Calculated properties

At the r2SCAN level, Zn3Hf3C [Fd-3m] (remark: without LO-TO splitting) shows a top optical phonon of 595 cm⁻¹.

At the r2SCAN level, SrGeF [R-3m] (at 300 K) shows a frequency below which heat is carried in 100 nm grains (50%) of 81 cm-1 and a frequency below which heat is carried in 100 nm grains (90%) of 137 cm-1.

At the r2SCAN + SOC level, ordered Hg0.5Cd0.5S [P3m1] (remark: The undoped crystal's own electrons and holes change the coefficient by 10 μV/K or more up to 10¹⁸ per cm³ at 600 K and up to 10¹⁹ at 900 K, and the second set's often at heavier doping and lower temperature too. Those values, of which some even have their sign reversed, hang on the gap, and on giving electrons and holes the same relaxation time. r2SCAN usually makes a gap too narrow. HSE06 gives these bands a gap of 1.17 eV) shows a undoped conductivity over relaxation time (600 K) of 0.018 ×10¹⁸ per Ω m s and a undoped conductivity over relaxation time (900 K) of 0.20 ×10¹⁸ per Ω m s.

According to HSE06 + SOC, electrons in α-Bi2O2(SeO3) [Aem2] has a Seebeck coefficient at 900 K (doping 1e+18 per cm³) of -679 μV/K, a Seebeck coefficient at 900 K (doping 1e+19 per cm³) of -480 μV/K, a Seebeck coefficient at 900 K (doping 1e+20 per cm³) of -284 μV/K and a Seebeck coefficient at 900 K (doping 1e+21 per cm³) of -97 μV/K.

According to r2SCAN+U, NiBiB3O7 [Aem2] (at a temperature of 600 K) has a lattice thermal conductivity of 5.6 W/(m K), an isotopically pure lattice thermal conductivity of 5.7 W/(m K), a lattice thermal conductivity in 100 nm grains of 4.3 W/(m K), a lattice thermal diffusivity of 1.5 mm²/s, an isochoric heat capacity of 3.78 MJ/(m³ K) and a heat capacity weighted anharmonic linewidth percent of frequency of 2.3.

According to r2SCAN+U, CrInO3 [R-3] has a highest phonon frequency of 663 cm-1, a mean phonon frequency of 374 cm-1, a Debye temperature of the mean phonon frequency of 718 K, a widest phonon gap of 26 cm-1, a zero point energy of 69.6 meV/atom and an isochoric specific heat at 298 K of 0.436 J/(g K).

According to r2SCAN, Al2ErGe2 [P-3m1] has an electron phonon coupling lambda of 0.32, a three lowest branches share of lambda of 38 %, a superconducting temperature without 4f moments of 0.00 K, a superconducting temperature anisotropic without 4f moments of 0.00 K, a Sommerfeld coefficient with phonon enhancement of 4.2 mJ/(K² mol of formula units) and a states of both spins at Fermi level of 0.27 per eV per atom.

At the r2SCAN level, AlGaZnF6 [P312] shows an electron Frohlich coupling of 5.99, a hole Frohlich coupling of 9.62 and a mean longitudinal polar phonon of 33 meV.